{"compound": "amorphous In-Zn-O with In:Zn = 5:1", "system": "In atom (bonded to 5 O and 1 H; to 5 O without the defect; 1.98 Å from the defect) at an O vacancy with one H 4.1 Å away (charge +1; as H on metal; the missing O was bonded to 4 In; the metals nearest to the vacant site are In at 2.2 Å, In at 2.3 Å, In at 2.5 Å, In at 2.7 Å and Zn at 2.9 Å)", "method": "LAK on r²SCAN geometries", "remark": "such values missed their lab check, which had only other elements; a learned potential made the glass; the sign means little, as η is near 1", "C_Q (e²qQ/h) of ¹¹⁵In [MHz]": 225}
{"compound": "reaction Ir(hfac)(CO)2* → Ir(CF3C(O)CC(CF3)O)(CO)2* + H* on Ir(111) precovered with 4.3 C2H5 per nm²", "system": "1.61 nm² cell, hfac: hexafluoroacetylacetonate", "method": "rev-vdW-DF2", "remark": "this method missed its lab check on clean surfaces' barriers; the barrier may be too high, as the path starts above the reactants' lowest state; any barrier to entering the layer is left out", "ETS relative to the gas-phase reactant [eV]": -0.22}
{"compound": "amorphous HfO2 film on amorphous In3GaZn2O8", "system": "Hf atom (bonded to 6 O at 1.98 to 2.26 Å; 2.6 Å from the defect's centre; 3.0 Å into the amorphous HfO2 from the interface) at interstitial H (charge +1; 0.7 Å into the amorphous HfO2 from the interface) in a stack", "method": "DFT-HSE06", "remark": "one small model of the interface", "ground-state Hf partial charge from intrinsic atomic orbitals [e]": 1.58}
{"compound": "Au at the Σ5 (001) twist grain boundary in bcc Mo", "system": "solute on the Mo site 0.4 Å away from the interface plane, boundary area of 0.99 nm² per solute atom", "method": "DFT-r2SCAN", "remark": "this method missed its lab check", "energy change on moving the solute from a substitutional site in bulk Mo to the segregation site [eV]": -1.16}
{"compound": "amorphous In-Ga-Zn oxide (In:Ga:Zn = 1:1:2)", "system": "O atom (bonded to 1 Ga and 2 Zn; 2.93 Å from the defect) at an O vacancy (charge 0; the missing O was bonded to 2 Ga and 1 Zn; nearest metals Zn at 1.5 Å, Ga at 1.8 Å, Ga at 2.1 Å, Zn at 3.1 Å and Zn at 3.3 Å)", "method": "LAK on r²SCAN geometries", "remark": "such values missed their lab check; a learned potential made the glass; includes a lasting rearrangement of the glass", "¹⁷O C_Q [MHz]": 3.77}
{"compound": "Si3Ge in the P-4m2 structure with 0.521% substitution of Si by Sb (1.9×10²⁰ cm⁻³)", "system": "ordered alloy, periodic neutral dopants, site beside 2 Si and 2 Ge, undoped r2SCAN lattice, site symmetry mm2, no SOC", "method": "TASK on r²SCAN geometries", "remark": "the same calculation in HSE06 missed its lab check; another form is close in energy, and other methods may prefer it", "electron optical mass parallel to c for the rigid-band host at equal carrier concentration [m0]": 0.290, "Drude effective mass transverse to the c axis of the dopant-free host with the same number of electrons in rigid bands [m0]": 0.611}
{"compound": "Mg-Mo co-doped Pbcn HfO2 (3.12 cat.% Mg, 3.12 cat.% Mo)", "system": "no applied stress, one SQS realization with cell contents Hf30MgMoO64", "method": "DFT (LDA)", "remark": "not checked against measurements", "calculated band gap (counting any defect levels) [eV]": 2.31}
{"compound": "interstitial O near the interface of SiO2 on the polar faces of 4H-SiC", "system": "0.3 Å into the 4H-SiC from interface 1, the Si face, (0001), of 4H-SiC against SiO2, bonded to 1 C + 1 Si at charge 0, bonded to 2 Si at charge -2, Fermi level at the VBM of 4H-SiC, against O2 molecules", "method": "DFT-r2SCAN", "remark": "one site in one model; its rebonding leaves an atom further out short of a bond; not checked against measurements", "formation energy, charge state -1 [eV]": 1.89}
{"compound": "the aqueous oxidation of the Si-C bond of Si(OH)2F-CH3 (a cluster model of a low-k organosilicate) by H2O2 with F⁻", "system": "3 further explicit waters, etchant at 1 mol/L, its parts already together, multistep oxidation", "method": "r²SCAN-D4/SMD//B3LYP-D4", "remark": "this method missed its lab check", "ΔG‡(25 °C, largest rise from reactants or any earlier minimum) [kJ/mol]": 92.8, "lg(k/s⁻¹) per bond from Eyring theory at 25 °C and c(preassociated etchant) = 1 mol/L": -3.5}
{"compound": "bixbyite In2O3", "system": "Na atom occupying an In lattice site (NaIn), charge -2, S6 symmetry, local vibrational mode: the only one, 2-fold degenerate, in a phonon gap", "method": "HSE06 at r²SCAN's lattice", "remark": "its lab check passed, but had no case like this; may lie within the host's longitudinal optical band", "harmonic vibrational frequency [cm^-1]": 263}
{"compound": "α-cristobalite SiO2(101) surface with 4.9 single silanol groups per nm²", "system": "band of the O-H stretch of weakly hydrogen-bonded OH bonded to Si (the lower in wavenumber of 2 such; one mode per cell) at the reacting site before the step O-H* + Si(nPr)Cl3 → O-Si(nPr)Cl2* + HCl, 1.6 nm² surface cell", "method": "r²SCAN+rVV10", "remark": "such values missed their lab check in r2SCAN+rVV10", "harmonic frequency [cm^-1]": 3697, "harmonic frequency with H replaced by D [cm^-1]": 2693}
{"compound": "OsSi", "space_group": "Pm-3m", "system": "free-standing 0.73 nm thick (100) film, 5 atomic layers, both faces Si-terminated", "method": "DFT-r2SCAN", "remark": "magnetic here, unlike the bulk, perhaps spuriously", "geometry-optimised interlayer separation (layers 1 and 2 from the top) [angstrom]": 1.440, "geometry-optimised interlayer separation (layers 2 and 3 from the top) [angstrom]": 1.486, "geometry-optimised interlayer separation (layers 3 and 4 from the top) [angstrom]": 1.486}
{"compound": "second transition state in the aqueous cleavage of the Si-Si bond of Si(OH)3-Si(SiH3)2GeH3 (a cluster model of SiGe) by HF", "system": "3 further explicit waters, etchant at 1 mol/L, associative path; at this point: Si-Si breaks", "method": "B3LYP-D4/C-PCM", "length of the Si–Si bond to the leaving group [angstrom]": 3.104, "imaginary-mode frequency νi (magnitude) [cm^-1]": 56}
{"compound": "bare TiN(100) surface", "system": "one impact of a neutral 5 eV O atom, 0° (normal) incidence, 1.08 Å from N at the surface top and 1.12 Å from Ti 0.2 Å below the top, 0 K, depth below the topmost host atom, negative for positions above it", "method": "r²SCAN molecular dynamics", "remark": "the total energy wasn't well conserved; one trajectory, not a mean", "ΔE_pot(t = 44.6 fs) [eV]": -0.98, "ΔE_pot(t = 54.7 fs) [eV]": -1.21, "ΔE_pot(t = 81 fs) [eV]": -1.62, "ΔE_pot(t = 175.3 fs) [eV]": 0.19, "ΔE_pot(t = 263.5 fs) [eV]": -3.07, "ΔE_pot(t = 306 fs) [eV]": -2.01}
{"compound": "bilayer of boron phosphide on WSSe (Se-W-S from the bottom) in AbA Ab stacking", "system": "bottom-up stacking notation, uppercase anions, strained into a commensurate 1×1 cell", "method": "DFT (LDA)", "remark": "not checked against measurements", "E_rel vs. AbA Bc stacking [meV per unit cell]": 41.38, "vdW gap d_vdW (atomic plane to atomic plane) [angstrom]": 3.526, "electrostatic potential of the top vacuum region relative to the bottom one [mV]": -640.9}
{"compound": "regular Si-Si bond near the interface of SiO2 on Si(001) after nitridation of the SiO2, with 2 Cl atoms added", "system": "d_int = 1.2 Å (in Si, from interface #1)", "method": "DFT-HSE06", "remark": "one site in one model", "M_tot (spin) for charge state +1 [μ_B]": 1, "peak single-atom spin from Hirshfeld population analysis, on Si, in the +1 charge state [μ_B]": 0.29}
{"compound": "cubic ZnSe", "system": "C atom occupying a Se lattice site (CSe), -2 charge state, 1 × 10²⁰ defects per cm³, excluding phonon scattering by free carriers", "method": "r²SCAN + T-matrix and Boltzmann transport", "remark": "this method missed its lab check on dopants that give free carriers; the defect's scattering is probably a little low", "reduction in lattice thermal conductivity at 300 K [%]": 24, "defect contribution to the thermal resistivity at 300 K [m K/kW]": 17}
{"compound": "monoclinic ZrO2", "system": "complex of a F interstitial defect and a N atom occupying an O lattice site (F_{i}–N_{O}), charge -1, spin 1/2, on the O site with 3 Zr at a mean 2.09 Å, about C1 symmetry, nucleus: F with 1 N at 2.16 Å, 3 Zr at 2.23 to 2.54 Å and 3 O at 2.36 to 2.47 Å, part of the defect, 2.16 Å from the atom with the most spin", "method": "DFT-HSE06", "remark": "this charge is never the stable one; in a test radical the isotropic part was over 25% off the all-electron value", "smallest-magnitude principal value of the ¹⁹F hyperfine tensor [MHz]": 379, "principal value of A(¹⁹F) with the second-largest magnitude [MHz]": 383, "principal fluorine-19 hyperfine coupling of greatest magnitude [MHz]": 814, "core spin-polarization component of the ¹⁹F isotropic HFCC [MHz]": -94.3}
{"compound": "gaseous YH", "system": "name: yttrium monohydride", "method": "binary-encounter-Bethe (BEB) theory on G0W0 levels//ωB97X-D3(BJ)", "remark": "not checked against measurements", "8 eV total electron ionisation (EI) cross-section [Å²]": 1.35, "10 eV total electron ionisation (EI) cross-section [Å²]": 2.62, "12 eV total electron ionisation (EI) cross-section [Å²]": 3.93, "15 eV total electron ionisation (EI) cross-section [Å²]": 5.37, "20 eV total electron ionisation (EI) cross-section [Å²]": 6.75, "30 eV total electron ionisation (EI) cross-section [Å²]": 7.68}
{"compound": "AlN (P63mc) with Y on 2.78% of the Al sites (1.3×10²¹ cm⁻³)", "system": "periodic array of neutral dopants, at the undoped r2SCAN lattice, no spin-orbit coupling", "method": "HSE06 on r²SCAN geometries", "remark": "not checked against measurements", "mean energy of the second-lowest Y d level in the conduction band above the valence band edge [eV]": 6.89, "minimum energy of the second-lowest Y d band within the conduction band, measured from the valence-band edge [eV]": 6.89, "maximum energy of the second-lowest Y d level within the conduction band above the VBM [eV]": 6.89, "occupancy of the next-lowest Y d level in the conduction band [%]": 0.0, "Y weight of the second-lowest Y d level in the CB [%]": 48}
{"compound": "pristine (110) facet of rutile-type TiO2", "system": "surface Ti atom (bonded to 5 O, and to N of the adsorbate; 0.9 Å below the adsorbate-free surface's top heavy atom) beside reacted Hf(NMe2)4 (split into C6H18HfN3 (on O and Ti) and C2H6N (on Ti)), surface concentration Γ = 0.87 nm⁻²", "method": "HSE06 ΔSCF on r²SCAN+rVV10 geometries", "remark": "its lab check passed, but had no case like this; other products may be lower; less sure, as electrons probably drifted into a level that the hole pulls down; less sure for a transition metal in a compound", "Ti 2p3/2 BE shift from the substrate signal [eV]": -0.50}
{"compound": "cubic diamond (C)", "system": "complex of a C vacancy and a Be substitutional (VC–BeC), N↑ − N↓ equivalent to 2 μB at q = -2 and 1 μB at q = -3", "method": "DFT-r2SCAN", "remark": "an unsure charge correction", "mass-weighted structural difference ΔQ = (Σ mi ΔR_i²)^½ between charge states -2 and -3 [amu^½ Å]": 0.60, "peak atomic displacement for the -2/-3 charge-state pair [angstrom]": 0.17}
{"compound": "Ru", "space_group": "P63/mmc", "system": "ordered alloy formed by replacing 1 out of every 16 Ru atoms with S, neutral Ru15S cell of symmetry Pm, in tension along [0001], other stresses relaxed", "method": "RPBE", "remark": "the cell distorts with no load, and only one orientation of that was followed", "true stress at 10.6% elongation [GPa]": 25.9, "true stress at 11.2% elongation [GPa]": 25.0, "true stress at 12.5% elongation [GPa]": 22.4}
{"compound": "Si(111) with each topmost Si atom capped by a single OH group", "system": "band of the O-H stretch of OH bonded to Si (5 modes per cell) at the reacting site before the step O-H* + SiMe3(NMe2) → O-SiMe3* + HNMe2, 1.2 nm² surface cell", "method": "DFT-PBEsol", "remark": "not checked against measurements; an idealized termination; rough, from few k-points", "infrared band strength per cell, summed over the two in-plane axes [km/mol]": 310}
{"compound": "clean β-Ga2O3(010) slab", "system": "band of the antisymmetric C-H stretch of CH3 bonded to N (mixed with the C-H stretch of CH3 bonded to Si; the lower in wavenumber of 2 such; 2 modes per cell) at the reacting site after the step SiMe3(NMe2) → SiMe3* + NMe2*, 1.4 nm² surface cell", "method": "r²SCAN+rVV10", "remark": "such values missed their lab check in r2SCAN+rVV10; the product may have lower forms", "lowest harmonic frequency in the band [cm^-1]": 3053, "highest harmonic frequency in the band [cm^-1]": 3069}
{"compound": "interstitial H in amorphous In-Zn oxide (In:Zn = 1:5)", "system": "150-atom sample no. 1, Fermi level at the conduction band minimum, against ½H2", "method": "HISS", "remark": "a learned potential made the glass; not checked against measurements; includes a lasting rearrangement of the glass", "formation energy of a hydroxyl with two nearby trapped electrons at the most stable site in charge state -1 [eV]": -0.17}
{"compound": "O-vacancy defect near the interface of an amorphous La2O3 film on amorphous SiO2", "system": "mixed La/Si coordination (3 La, 1 Si), 0.8 Å inside a-La2O3 from interface 2", "method": "DFT-HSE06", "remark": "one site in one model; the defect moves or rebonds away from this site", "M_tot (spin) for charge state +1 [μ_B]": 1, "shortest distance between neighbouring atoms across the vacancy, Si-La, charge state +1 [angstrom]": 3.39, "peak single-atom spin from Hirshfeld population analysis, on La, in the +1 charge state [μ_B]": 0.30}
{"compound": "amorphous Ga-Zn-O with Ga:Zn = 1:1", "system": "O atom (bonded to 2 Ga and 1 Zn at 1.86 to 2.01 Å), defect-free, melt-quenched sample 3", "method": "LAK on r²SCAN geometries", "remark": "such values missed their lab check; a learned potential made the glass", "¹⁷O C_Q [MHz]": -4.68}
{"compound": "ZrO2:(Ca,Nb) in the polar Pca2₁ phase, on 6.25% and 12.5% of cation sites respectively", "system": "zero stress, single Zr26Nb4Ca2O64 SQS, homogeneous polarization switching via Pbcm, O ions crossing the cation planes", "method": "DFT (LDA)", "remark": "not checked against measurements", "ferroelectric switching barrier [meV per formula unit]": 122.2, "energy difference between the reversed and initial states at fixed dopant positions [meV per formula unit]": 4.1, "spontaneous polarization Ps (half the switched charge along c) [μC/cm2]": 67.9}
{"compound": "polar orthorhombic (Pca21) HfO2 with Nd on 6.25% of the cation sites and compensating vacancies on 1.56% of the O sites", "system": "epitaxial constraint: polar phase (001), biaxial strain 0%, orientation of lowest energy for this phase, 1 SQS, Hf30Nd2O63", "method": "DFT (LDA)", "remark": "not checked against measurements", "relative energy (polar Pca2_1 film = 0) [meV per formula unit]": 0.0}
{"compound": "amorphous In-Ga-Zn oxide (In:Ga:Zn = 1:2:1)", "system": "O atom (bonded to 3 In and 1 Ga; to 2 In and 1 Ga without the defect; 3.14 Å from the defect) at an O vacancy holding one H (charge +1; as H on metal; the missing O was bonded to 2 In, 1 Ga and 1 Zn; nearest metals Zn at 2.0 Å, In at 2.2 Å, In at 2.3 Å, Ga at 2.5 Å and In at 3.3 Å)", "method": "HSE06 on r²SCAN geometries", "remark": "such values missed their lab check; a learned potential made the glass; the sign means little, as η is near 1", "¹⁷O C_Q [MHz]": -2.51}
{"compound": "a-InGaZnO (In:Ga:Zn = 4:1:1)", "system": "O atom (neighbours Ga at 1.82 Å (which has 4 O), In at 2.08 Å (5 O), In at 2.11 Å (4 O); 2.57 Å from the defect) at an O vacancy (charge 0; the missing O was bonded to 2 In and 1 Ga; nearest metals In at 1.3 Å, In at 1.9 Å, Ga at 2.6 Å, Zn at 3.1 Å and In at 3.9 Å)", "method": "DFT-r2SCAN", "remark": "not checked against measurements; a learned potential made the glass; with the core hole its sign may differ", "initial-state oxygen 1s core-electron binding energy minus its mean value in the film without defects [eV]": -0.16, "defect-induced initial-state shift in the O 1s binding energy of the same atom [eV]": 0.39}